CZr in Fm-3m, Zn dissolved, chemical potentials bounded by the elemental phases or spontaneous vacancy formation, competing compounds not considered by PBEsol on r2SCAN geometries (remark: the same calculation in r2SCAN missed its lab check) -> equilibrium activation energy Q for diffusion via C vacancies in the Zr-rich limit, measured from its lowest-energy site 3.10 eV, equilibrium activation energy Q for diffusion via C vacancies in the C-rich limit, measured from its lowest-energy site 4.06 eV